{"formula": "tetragonal IrPt₁₀Rh", "sg": "I4/mmm, No. 139", "xc": "LDA (VWN)", "density of states within about 0.4 eV of the Fermi level [states/eV per atom]": 1.485}
{"formula": "tetragonal C₂Cr₄GeLa₂Si₃", "sg": "I4mm, No. 107", "xc": "MN15-L", "density of states within about 0.4 eV of the Fermi level [states/eV per atom]": 0.491, "spin polarisation near the Fermi level [%]": 54.65, "largest spin moment on one atom [μB]": 2.582}
{"formula": "B2 AuLi", "case": "(1+1) SL", "xc": "AM05", "density of states within about 0.4 eV of the Fermi level [states/eV per atom]": 0.243}
{"formula": "tetragonal Al₈CoCr₂Fe", "sg": "I4/mmm, No. 139", "xc": "PBEsol", "remark": "not the ground state", "density of states within about 0.4 eV of the Fermi level [states/eV per atom]": 0.484, "spin polarisation near the Fermi level [%]": -4.15, "shear modulus (Hill average) [GPa]": 82.12, "Young's modulus (Hill average) [GPa]": 205.7, "elastic constant C11 [GPa]": 254.9, "elastic constant C12 [GPa]": 72.04}